Calculated properties

bare Cu(111) slab, bis(ethylcyclopentadienyl)ruthenium adsorbed on a full inhibitor layer of butyl(dimethylamino)dimethylsilane (bound by SiMe2(nBu)(NMe2) → SiC8H20N* + ½ H2; 1.3 per nm²), 1.48 nm² supercell
functional: rev-vdW-DF2//r²SCAN+rVV10
remark: not checked against measurements
non-dissociative adsorption energy (negative if bound): -0.77 eV